- gaseous Ga(CF3)2⁺, cation of: bis(trifluoromethyl)gallium: ωB97M-V//ωB97X-D3(BJ) ground-state spin multiplicity 1
- gaseous Zr(MeCp)(OMe)⁺, cation of: methoxo(methylcyclopentadienyl)zirconium: ωB97M-V//ωB97X-D3(BJ) ground-state spin multiplicity 2
- gaseous Zr(NH2)(NMe2)⁻, anion of: amido(dimethylamido)zirconium: ωB97M-V//ωB97X-D3(BJ) ground-state spin multiplicity 2
- gaseous SnCl2(NEtMe)⁺, cation of: dichloro(ethylmethylamido)tin: ωB97M-V//ωB97X-D3(BJ) (remark: the ion is at best metastable) ground-state spin multiplicity 1
- gaseous WClBr3⁻, anion of: tribromochlorotungsten: ωB97M-V//ωB97X-D3(BJ) ground-state spin multiplicity 4
- gaseous PbCl2: ωB97M-V//PBE0-D3(BJ) ground-state spin multiplicity 1
- gaseous RhF(OH), name: fluoro(hydroxo)rhodium: ωB97M-V//ωB97X-D3(BJ) ground-state spin multiplicity 4
- gaseous In(iPr)2⁻, anion of: diisopropylindium: ωB97M-V//ωB97X-D3(BJ) ground-state spin multiplicity 1
- gaseous TaCl, name: tantalum monochloride: ωB97M-V//ωB97X-D3(BJ) (remark: a ground state's spin is unsure) ground-state spin multiplicity 3
- gaseous Ti(NH3), name: amminetitanium: ωB97M-V//ωB97X-D3(BJ) ground-state spin multiplicity 3
- gaseous InH(OEt)⁻, anion of: ethoxohydridoindium: ωB97M-V//ωB97X-D3(BJ) ground-state spin multiplicity 1
- gaseous ReCl, name: rhenium monochloride: ωB97M-V//ωB97X-D3(BJ) (remark: a ground state's spin is unsure) ground-state spin multiplicity 5
- gaseous RuCp, name: (cyclopentadienyl)ruthenium: ωB97M-V//ωB97X-D3(BJ) ground-state spin multiplicity 2
- gaseous HfMe: ωB97M-V//PBE0-D3(BJ) (remark: spin-orbit coupling is treated only roughly) ground-state spin multiplicity 2
- gaseous MoO(CH3)Cl2: ωB97M-V//ωB97X-D3(BJ) ground-state spin multiplicity 2
- gaseous NiF(OH)⁻, anion of: fluoro(hydroxo)nickel: ωB97M-V//ωB97X-D3(BJ) ground-state spin multiplicity 2